Calculated properties

formula & system & theory & remark & result \\
\hline
O-deficient site (V_O) with added F close to the a-HfO$_2$/a-Al$_2$O$_3$ interface & 5.0 Å into the amorphous Al2O3 from interface 1 & HSE & one site in one model; not checked against measurements & detachment energy of fluorine as a free atom when the Fermi level lies at the conduction band edge of amorphous HfO$_2$ 4.51 eV \\
nitrogen vacancy with an added fluorine atom near the interface of Al$_2$O$_3$ deposited on GaN(0001) & 0.9 Å into the GaN from interface 2, the N face, (000-1), of GaN against Al2O3 & HISS & one site in one model; not checked against measurements & binding energy E$_b$ referenced to an isolated F atom, positive for a bound state, with the defect charge unchanged at +2 6.51 eV; binding energy E$_b$ referenced to an isolated F atom, positive for a bound state, with the defect charge unchanged at +1 3.89 eV; binding energy E$_b$ referenced to an isolated F atom, positive for a bound state, with the defect charge unchanged at 0 5.13 eV; F binding energy E$_b$ (free-atom reference, positive if bound, E$_F$ at GaN midgap) 5.62 eV; fluorine binding energy referenced to the isolated atom in the n-type limit (Fermi energy at the CBM of GaN, positive if favorable) 5.13 eV \\
V_As–F complex near the interface of Al$_2$O$_3$ with Ga-terminated GaAs(001) & 1.7 Å into the GaAs from interface 1, the upper cation-terminated (001) face of GaAs against Al2O3 & HSE & one site in one model; the defect moves or rebonds away from this site; includes a wider rearrangement of the stack; a lower state of another sort isn't counted; its depth differs with its charge; not checked against measurements & F binding energy E$_b$ (free-atom reference, positive if bound, E$_F$ at GaAs midgap) 4.98 eV \\
interfacial N dangling bond backed by three Ga, with F added, in SiO$_2$ on the polar faces of Al$_{0.25}$Ga$_{0.75}$N & 1.1 Å into the Al0.25Ga0.75N from interface 2, the N face, (000-1), of Al0.25Ga0.75N against SiO2 & r²SCAN & one site in one model; the site was built around H, so may be tight; a lower structure may be missing; the passivant doesn't stay bonded at the defect; the defect moves or rebonds away from this site; not checked against measurements & binding energy E$_b$ referenced to an isolated F atom, positive for a bound state, with the defect charge unchanged at -1 2.44 eV; F binding energy E$_b$ (free-atom reference, positive if bound, E$_F$ at Al$_{0.25}$Ga$_{0.75}$N midgap) 2.40 eV; fluorine binding energy referenced to the isolated atom in the n-type limit (Fermi energy at the CBM of Al$_{0.25}$Ga$_{0.75}$N, positive if favorable) 3.37 eV \\
•N≡Si2Ga dangling bond with an added F, near the interface of Si$_3$N$_4$ on polar-face Al$_{0.25}$Ga$_{0.75}$N & 1.3 Å into the amorphous Si3N4 from interface 1, the metal face, (0001), of Al0.25Ga0.75N against Si3N4 & HSE & one site in one model; the carrier is trapped on other atoms nearby; the site was built around H, so may be tight; a lower structure may be missing; the passivant also bonds to other atoms; not checked against measurements & binding energy E$_b$ referenced to an isolated F atom, positive for a bound state, with the defect charge unchanged at 0 1.61 eV \\
O-deficient site (V_O) with added F close to the a-SiO$_2$/a-InGaZnO$_4$ interface & 0.1 Å into the amorphous SiO2 from interface 2 & HISS & one site in one model; not checked against measurements & binding energy E$_b$ referenced to an isolated F atom, positive for a bound state, with the defect charge unchanged at +1 7.08 eV; binding energy E$_b$ referenced to an isolated F atom, positive for a bound state, with the defect charge unchanged at 0 4.99 eV; detachment energy of fluorine as a free atom when the Fermi level lies at the conduction band edge of amorphous InGaZnO$_4$ 5.72 eV \\
an As vacancy with added F near the interface of Al2O3 on In-terminated InAs(001) & 2.0 Å into the InAs from interface 1, the upper cation-terminated (001) face of InAs against Al2O3 & r²SCAN & one site in one model; includes a wider rearrangement of the stack; the defect moves or rebonds away from this site; its depth differs with its charge; not checked against measurements & binding energy E$_b$ referenced to an isolated F atom, positive for a bound state, with the defect charge unchanged at +2 4.57 eV \\
F added to a regular Si-Si bond near the interface of SiO$_2$ on unstrained Si$_{0.25}$Ge$_{0.75}$(001) & 0.7 Å into the Si0.25Ge0.75 from interface 2 & HISS & one site in one model; the passivant doesn't stay bonded at the defect; the defect moves or rebonds away from this site; not checked against measurements & F binding energy E$_b$ (free-atom reference, positive if bound, E$_F$ at Si$_{0.25}$Ge$_{0.75}$ midgap) 4.00 eV; fluorine binding energy referenced to the isolated atom in the n-type limit (Fermi energy at the CBM of Si$_{0.25}$Ge$_{0.75}$, positive if favorable) 4.55 eV \\
Si dangling bond with three N back-bonds plus an added F atom near the interface between Si$_3$N$_4$ and GaN(1$\bar{1}$00) & 4.5 Å into the amorphous Si3N4 from interface 1 & HSE & one site in one model; the site was built around H, so may be tight; a lower structure may be missing; not checked against measurements & binding energy E$_b$ referenced to an isolated F atom, positive for a bound state, with the defect charge unchanged at 0 6.08 eV; energy cost of removing the bound F as a free atom with the Fermi energy at the valence band edge E$_v$ of GaN 2.84 eV; F binding energy E$_b$ (free-atom reference, positive if bound, E$_F$ at GaN midgap) 4.45 eV; fluorine binding energy referenced to the isolated atom in the n-type limit (Fermi energy at the CBM of GaN, positive if favorable) 6.05 eV \\
an O vacancy with added F near the interface of SiO2 on the polar faces of GaN & 1.4 Å into the amorphous SiO2 from interface 2, the N face, (000-1), of GaN against SiO2 & r²SCAN & one site in one model; not checked against measurements & binding energy E$_b$ referenced to an isolated F atom, positive for a bound state, with the defect charge unchanged at +1 6.55 eV; binding energy E$_b$ referenced to an isolated F atom, positive for a bound state, with the defect charge unchanged at 0 4.05 eV; fluorine binding energy referenced to the isolated atom in the n-type limit (Fermi energy at the CBM of GaN, positive if favorable) 4.90 eV \\
oxygen vacancy with an added fluorine atom near the interface of Al$_2$O$_3$ deposited on Al$_{0.25}$Ga$_{0.75}$N(0001) & 1.1 Å into the amorphous Al2O3 from interface 2, the N face, (000-1), of Al0.25Ga0.75N against Al2O3 & HSE & one site in one model; a nearby site is lower; a lower state of another sort isn't counted; a lower structure may be missing; not checked against measurements & energy cost of removing the bound F as a free atom with the Fermi energy at the valence band edge E$_v$ of Al$_{0.25}$Ga$_{0.75}$N 5.14 eV \\
O dangling bond (backed by one Si) with added F near the interface of SiO2 on the polar faces of 4H-SiC & 3.3 Å into the amorphous SiO2 from interface 1, the Si face, (0001), of 4H-SiC against SiO2 & HSE & one site in one model; the site was built around H, so may be tight; a lower structure may be missing; the passivant doesn't stay bonded at the defect; the defect moves or rebonds away from this site; its depth differs with its charge; not checked against measurements & binding energy E$_b$ referenced to an isolated F atom, positive for a bound state, with the defect charge unchanged at -1 4.41 eV; F binding energy E$_b$ (vs. free atom, positive = bound, E$_F$ at the 4H-SiC VBM) 6.01 eV; BE w.r.t. free F atom (positive = bound, midgap E$_F$ in 4H-SiC) 4.41 eV; binding energy with respect to free atomic fluorine for a Fermi level at the 4H-SiC conduction-band edge (positive means favourable) 4.60 eV \\
V_PF complex close to the Al$_2$O$_3$/InP(001) (In-terminated) interface & 2.0 Å into the InP from interface 1, the upper cation-terminated (001) face of InP against Al2O3 & HSE & one site in one model; not checked against measurements & binding energy E$_b$ referenced to an isolated F atom, positive for a bound state, with the defect charge unchanged at +2 5.52 eV \\
oxygen vacancy with incorporated fluorine near the interface of amorphous HfO$_2$ on amorphous SiO$_2$, model 2 & 1.0 Å into the amorphous HfO2 from interface 1 & HISS & one site in one model; not checked against measurements & binding energy E$_b$ referenced to an isolated F atom, positive for a bound state, with the defect charge unchanged at +1 7.19 eV; detachment energy of fluorine as a free atom when the Fermi level lies at the conduction band edge of amorphous HfO$_2$ 5.30 eV \\
an O vacancy with added F near the interface of orthorhombic Hf0.5Zr0.5O2(100) on amorphous SiO2 & 1.8 Å into the orthorhombic Hf0.5Zr0.5O2 from interface 1 & HISS & one site in one model; the defect moves or rebonds away from this site; not checked against measurements & binding energy (positive if bound) relative to a free F atom (Fermi level at the VBM of orthorhombic Hf0.5Zr0.5O2) 0.41 eV; binding energy (positive if bound) relative to a free F atom (Fermi level at mid-gap of orthorhombic Hf0.5Zr0.5O2) 3.63 eV \\